Within r2SCAN, AgNiMo2O8 [C2/c] is found to have a largest spin moment on one atom of 1.660 μB.

Rb2MgCoF6 [P4/mmm] was studied in PBE+U, where its largest spin moment on one atom equals 2.770 μB.